## zinc-blende boron nitride, vanadium dopant on a B site, charge 0, spin 1, about Td symmetry, nucleus: B with 4 N at 1.55 to 1.57 Å, 4.44 Å from the atom with the most spin, mean of 12 alike
PBEsol on HSE06 geometries results
a_iso(¹¹B): 0.20 MHz
¹¹B anisotropic hyperfine constant b (A∥ = a + 2b): 0.27 MHz
¹¹B quadrupolar coupling constant C_Q: -0.10 MHz
atomic spin population (Voronoi partitioning): 0.000 electrons